First-principles data

* tetragonal AgBaTeF (P4/nmm, No. 129), La substitutional on Ba, under the most favorable growth conditions for the defect: r2SCAN+rVV10 with HSE06 band edges (remark: further charges may be stable) E_form at the VBM (q = +1) -0.58 eV, E_form at the VBM (q = -1) 3.86 eV